With rev-vdW-DF2, we obtain for the reaction AlClI* → AlCl* + I* on Al/Ir-terminated IrAl(110) (remark: this method missed its lab check; DFT didn't follow the whole path) an intrinsic activation energy of the surface step, from the adsorbed reactant of 0.15 eV.
Calculations on slip by [010] on (100) in Ga2O3 in C2/m (between atomic planes 1.82 Å apart, axes b < c < a) with HSE06 on r²SCAN geometries (remark: not checked against measurements) yield an unstable stacking energy, atoms relaxed only perpendicular to the fault plane of 1331 mJ/m².
With ωB97M-V/SMD//B3LYP-D4, we obtain for the first intermediate in the aqueous cleavage of the Si-N bond of Si(NH2)3-NHBH2 (a cluster model of SiBN) by HF with H3O⁺ (3 further explicit waters, etchant at 1 mol/L, its parts already together, associative path; at this point: adduct) a WBI of the Si–N bond to the leaving group of 0.71, an IAO-derived charge of the silicon center of 1.75 e, a net atomic charge of the leaving N from IAO population analysis of -0.95 e and a Si-O Wiberg bond order (new bond) of 0.41.
With r2SCAN, we obtain for an O atom (bonded to 3 In at 2.06 to 2.15 Å) in amorphous InZnO_x (In/Zn = 5/1) (quenched, defect-free, sample ID 1) (remark: such values missed their lab check; a learned potential made the glass) a ¹⁷O quadrupolar coupling constant C_Q of 3.71 MHz and a η (EFG) of 0.46.
Calculations on an O vacancy near the interface of amorphous HfO2 on amorphous InGaZnO4 (6.3 Å into the amorphous InGaZnO4 from interface 1, at a site bonded to 2 Ga + 1 In) with TASK (remark: one site in one model; a nearby site is lower; a lower state of another sort isn't counted; includes a wider rearrangement of the stack; not converged with the cell's size; a lower structure may be missing; the same calculation in HSE06 missed its lab check) yield a U_eff (q = +1) of -1.30 eV.
Calculations on ZrO₂ in the tetragonal P42/nmc structure with Sc replacing 12.5% of the cations and F replacing 6.25% of the anions (zero pressure, one Zr₂₈Sc₄O₆₀F₄ SQS) with PBEsol (remark: not checked against measurements; the tetragonal cell is distorted, and is tetragonal only on average) yield a smallest of the three pseudocubic lattice parameters of 5.076 Å, an intermediate pseudocubic lattice constant of 5.083 Å and a longest edge of the pseudocubic cell of 5.197 Å.
With transition-state theory on ωB97M-V//r²SCAN+rVV10, we obtain for the reaction Si-H* + aniline → Si-NHPh* + H2 on Si₀.₅Ge₀.₅(100)(2×1) at 1 ML H coverage (one H on each dimer atom) (10 Pa gas pressure, 1.22 nm² cell) (remark: r2SCAN+rVV10 missed its lab check on sticking probabilities; one random arrangement of the alloy) a log10 of net reaction events per site per second at 150 °C, disregarding competing reactions of -15.6, a log10 of net reaction events per site per second at 250 °C, disregarding competing reactions of -12.7, a log10 of net reaction events per site per second at 350 °C, disregarding competing reactions of -10.7 and a log10 of net reaction events per site per second at 450 °C, disregarding competing reactions of -9.3.
With r²SCAN-D4//ωB97X-D3(BJ), we obtain for the gas-phase dissociative electron attachment e⁻ + Os(OH)2 → Os(OH)⁻ + OH (remark: not checked against measurements; a ground state's spin is unsure) a thermochemical threshold at 0 K of 3.30 eV.
Calculations on gaseous Si(OH)4 (name: tetrahydroxysilane) with ωB97M-V//ωB97X-D3(BJ) yield an energy of the relaxed cation relative to the cation at the neutral geometry of -0.84 eV.
With r²SCAN molecular dynamics, we obtain for one impact of a neutral 35 eV Ar atom on adsorbate-free monoclinic HfO₂(-111) (incident along the normal, aimed at a point 0.1 Å from the highest atom, which is O, on a line that passes 0.10 Å from O at the top and 1.82 Å from Hf 0.9 Å below the top, slab at 0 K, depths below the host's highest atom, negative above it) (remark: one trajectory, not a mean) a projectile dNN (t = 57.4 fs) of 2.52 Å, a projectile dNN (t = 98 fs) of 2.89 Å, a projectile dNN (t = 137.3 fs) of 2.99 Å, a projectile dNN (t = 171 fs) of 3.43 Å and a projectile dNN (t = 205.6 fs) of 3.78 Å.
Calculations on a surface Ti atom (bonded to 5 N, and to Cl of the adsorbate; 0.1 Å above the adsorbate-free surface's top heavy atom) beside adsorbed atomic Cl on bare TiN(100) (coverage 0.86 per nm²) with r²SCAN ΔSCF on r²SCAN+rVV10 geometries (remark: its lab check passed, but had no case like this; its calibration, in a metal, may not carry over) yield a Ti 2p3/2 core-level binding energy (CLBE, Fermi-level reference, aligned to one measured peak) of 455.25 eV.
With rev-vdW-DF2//r²SCAN+rVV10, we obtain for the reaction La* + 3 F* + 2 Al(CH3)3(g) → La vacancy + LaF(CH3)2(g) + 2 AlF(CH3)2(g) at a top La atom (originally bonded to 9 F) on LaF₃ (0001) surface (1.33 nm^2 surface supercell) (remark: r2SCAN+rVV10 missed its lab check on which materials etch) an overall reaction energy, normalised to the number of atoms removed of 6.76 eV.
With ωB97M-V//ωB97X-D3(BJ), we obtain for the PtH(acac) + AlH₂(acac) product channel of the gas-phase Pt(acac)2 + AlH₃ reaction (acac: acetylacetonate) an Eckart tunneling correction factor for the highest transition state at 100 °C of 1, an Eckart tunneling correction factor for the highest transition state at 200 °C of 1, an Eckart tunneling correction factor for the highest transition state at 300 °C of 1 and an Eckart tunneling correction factor for the highest transition state at 400 °C of 1.
With r²SCAN (VASP), we obtain for gallium on a scandium site at an antiphase domain boundary lying on (111) in scandium trialuminide in Pm-3m (1/2[1-10] translation across the fault plane) a gallium Bader net charge at the nearest site to the fault plane of -0.7 e, a d_min(Ga–Al) at the site closest to the fault plane of 2.808 Å, an off-center displacement of Ga at the site closest to the fault plane of 0.27 Å, a Q_Bader(Ga), far from the fault of -0.5 e, a minimum Ga–Al distance far from the fault plane of 2.850 Å and a distance of the Ga atom from its ideal site in the bulk-like region far from the fault of 0.00 Å.
Calculations on gaseous Rh(EtCp)2⁻ (triplet, anion of: bis(ethylcyclopentadienyl)rhodium) with ωB97X-D3(BJ) (remark: a ground state's spin is unsure) yield a shortest central atom–ligand distance d(Rh–C) of 2.290 Å, a max. central atom-ligand distance d(Rh-C) of 2.571 Å and a EtCp-Rh-EtCp angle of 180 degrees.
Calculations on the gas-phase dissociation SiMeCl3 → SiCl3 + CH3 with ωB97M-V//ωB97X-D3(BJ) (remark: not checked against measurements) yield a bond dissociation energy (BDE) at 0 K of 4.08 eV.
Calculations on the reaction N-H* + Ru(C6H6)(chd) → N-Ru(C6H6)(chd·H)* (Ru(C6H6)(chd) = (benzene)(1,3-cyclohexadiene)ruthenium) on amorphous Si₃N₄ with 4.3×10¹⁴ cm⁻² NH₂ and 4.3×10¹⁴ cm⁻² NH (simulation cell cross-section 1.16 nm²) with optB88-vdW//r²SCAN+rVV10 (remark: r2SCAN+rVV10 missed its lab check on barriers; a lower path may exist; its edge-sharing tetrahedra may be unusually reactive; one patch of a glass that a learned potential made; other bonds change too; the slab has a lower form) yield a barrier height measured from the adsorbed state of 1.63 eV and a TS energy relative to separated reactants of 0.59 eV.
With r²SCAN+rVV10, we obtain for one Pt atom on free-standing monolayer 1T-HfS2 with two S vacancies, one in each face and as close as they can be (at the transition state for passing through) an atom-to-midplane distance of the sheet of 0.16 Å, a Bader partial charge of platinum of -1.06 e, a Hirshfeld-partitioned spin magnetization on Pt of 0.00 Bohr magnetons, a total spin moment M_tot of 0 Bohr magnetons, a shortest platinum–hafnium distance of 2.48 Å and an E_def of the sheet of 0.69 eV.
Calculations on an O atom (bonded to 1 Ga and 2 Zn; 2.78 Å from the defect) at interstitial H (charge -1; as H on metal; nearest metals Ga at 1.6 Å, Zn at 2.0 Å, Zn at 2.8 Å, Zn at 2.9 Å and Zn at 3.1 Å) in amorphous GaZnO_x (Ga/Zn = 1/5) with r2SCAN (remark: not checked against measurements; a learned potential made the glass; usually not the lowest form at this charge; includes a lasting rearrangement of the glass; without the cell's charged background, about 0.2 eV higher per unit of positive charge; with the core hole its sign may differ) yield an initial-state O 1s core-level shift (CLS) from the mean O binding energy in the defect-free film of -0.24 eV and an initial-state O 1s core-level shift (CLS) from the same atom's binding energy in the pristine structure of -0.12 eV.
With LDA, we obtain for Cd-doped wurtzite ZnO with Cd on 4.17% of cation sites (single-domain, fully relaxed Zn₄₆Cd₂O₄₈ supercell, one special quasi-random structure) (remark: not checked against measurements) an elastic tensor component C11 of 216 GPa, an elastic tensor component C12 of 137 GPa, an elastic tensor component C13 of 123 GPa, an elastic tensor component C33 of 232 GPa and an elastic tensor component C44 of 36 GPa.
Calculations on Mo((CH3)3CN)2(N(CH3)2)2 adsorbed on Si-terminated tetragonal MoSi2(112) precovered with 15.7 Si per nm² (cell cross-section 1.65 nm^2) with rev-vdW-DF2 (remark: the surface itself rearranges; the layer rearranges into a lower form than its reference; the search may have missed a lower arrangement of the layer; the layer is metastable) yield a shortest adsorbate-to-substrate Mo–Si bond distance of 2.96 Å, a shortest adsorbate-to-substrate N–Si bond distance of 1.76 Å, a length of the longest C-C bond within the adsorbed species of 1.54 Å, a longest molybdenum-nitrogen bond length in the adsorbate of 2.21 Å and a longest carbon-nitrogen bond length in the adsorbate of 1.50 Å.
With PBEsol, we obtain for a 3-atom Mo cluster on monolayer h-BN (lowest form found, unreacted with the surface) (remark: the same calculation in r2SCAN+rVV10 missed its lab check) a per-atom dissociation energy of the supported cluster into isolated adatoms of 2.88 eV, a single-atom removal energy, referenced to an isolated adatom on the surface of 3.99 eV, a per-atom energy with the bulk metal as zero of 4.08 eV and a binding energy per atom relative to free atoms (positive = bound) of 3.04 eV.
With ωB97M-V/C-PCM//B3LYP-D4 with no outer waters, we obtain for the equilibrium in water between reactants [Ge(HO₂)(OH)₄]⁻ + H₂O₂ and products [Ge(HO₂)₂(OH)₃]⁻ + H₂O (ligand, in any protonation state: peroxide) (remark: not checked against measurements, and ωB97M-V/SMD's mean absolute error on binding constants is 8.1 log units) a log K at 25 °C of 0.4.
With B2GP-PLYP-D3(BJ)//ωB97X-D3(BJ), we obtain for the gas-phase dissociative ionization e⁻ + Al(C5Me5) → Al⁺ + C5Me5 + 2 e⁻ (remark: not checked against measurements) a thermochemical threshold at 0 K of 9.73 eV.
Calculations on an isolated neutral Rb–Y atom pair (zero of energy at infinitely separated atoms, lowest electronic state obtained) with scalar-relativistic ωB97M-V (remark: not checked against measurements) yield an energy relative to the separated atoms at R = 0.3 Å of 9114.4 eV, an energy relative to the separated atoms at R = 0.35 Å of 6091.5 eV, an energy relative to the separated atoms at R = 0.4 Å of 4247.6 eV, an energy relative to the separated atoms at R = 0.45 Å of 3098.7 eV, an energy relative to the separated atoms at R = 0.5 Å of 2261.5 eV and an energy relative to the separated atoms at R = 0.6 Å of 1218.9 eV.
With transition-state theory on PBEsol with r²SCAN+rVV10's prefactor, we obtain for a single Rh adatom on bare α-Al2O3(0001) (remark: the same calculation in r2SCAN+rVV10 missed its lab check on barriers) a single-path hopping rate in the most favourable direction at 25 °C of 62000 s⁻¹, a single-path hopping rate in the most favourable direction at 100 °C of 2.1e+06 s⁻¹, a single-path hopping rate in the most favourable direction at 250 °C of 1.1e+08 s⁻¹ and a single-path hopping rate in the most favourable direction at 400 °C of 1e+09 s⁻¹.
Calculations on the gas-phase reaction MnBr → Mn + Br with ωB97M(2)//PBE0-D3(BJ) yield a bond dissociation enthalpy at 298 K of 293.8 kJ/mol.
With HSE06, we obtain for defect complex of an oxygen vacancy and an added sulfur atom near the a-SiO₂/a-InGaZnO₄ heterointerface (model 2) (within non-crystalline SiO₂, 0.4 Å from interface no. 1) (remark: one site in one model) a M_tot (spin) for charge state 0 of 0.00 Bohr magnetons, a distance from the S atom to its nearest bonded neighbor, Si, in the 0 charge state of 2.086 Å and an IAO charge of the S atom, charge state 0 of -0.49 e.
With HSE06, we obtain for single Zr vacancy in a freestanding 1T-ZrS₂ monolayer (remark: one charge is never the lowest in HSE06 (negative U); such values missed their lab check) an ε(2+/+) − Ev of 0.75 eV, an Ec − ε(2+/+) of 1.30 eV, an ε(+2/+1) vs. vacuum of -6.36 eV, an ε(+/0) − Ev of 0.19 eV, a donor ionization energy (+/0) of 1.87 eV and an ε(+1/0) vs. vacuum of -6.92 eV.
Calculations on a substitutional tin impurity at the arsenic site (SnAs) in zinc blende aluminum arsenide (1E20 defects/cc, defect charge -1, free-carrier scattering off) with r²SCAN + T-matrix and Boltzmann transport (remark: this method missed its lab check on dopants that give free carriers) yield an average mass-only phonon-defect scattering rate at 0.5 THz of 0.0055 ns⁻¹, an average mass-only phonon-defect scattering rate at 1 THz of 0.11 ns⁻¹, an average mass-only phonon-defect scattering rate at 1.5 THz of 0.80 ns⁻¹, an average mass-only phonon-defect scattering rate at 2 THz of 5.1 ns⁻¹, an average mass-only phonon-defect scattering rate at 3 THz of 24 ns⁻¹ and an average mass-only phonon-defect scattering rate at 4 THz of 15 ns⁻¹.
With r²SCAN+rVV10, we obtain for the reaction Hf-O + H2O → Hf-OH + H-O of one molecule with one Hf-O bond in amorphous HfSiO4 (at one 1.87 Å bond picked for a low product, with the attacked Hf bonded to 6 O, and the leaving O to 2 Hf at an angle of 149° to the bond) (remark: this method missed its lab check on reaction energies; a learned potential made the glass; other bonds change too; the search is unsure in glasses with a metal; the molecule splits at another bond first; the attacked bond doesn't fully break) a ΔE_rxn (vs. free molecule + empty glass, negative = favourable) of -1.78 eV.
Calculations on polar orthorhombic Hf₀.₅Zr₀.₅O₂ (space group 29) with a cation-site Ti fraction of 6.25% ((111) film, -1% biaxial strain, one Hf₁₅Zr₁₅Ti₂O₆₄ SQS) with PBEsol (remark: not checked against measurements) yield a mean strain-clamped static permittivity, electronic plus ionic of 25.3, a clamped out-of-plane dielectric constant of the film (static) of 26.2, an ε∞ (mean) of 5.48, a static dielectric constant along the long a axis at fixed strain of 22.3, a strain-clamped static dielectric constant εbb of 27.9 and a static dielectric constant along the polar c axis at fixed strain of 25.6.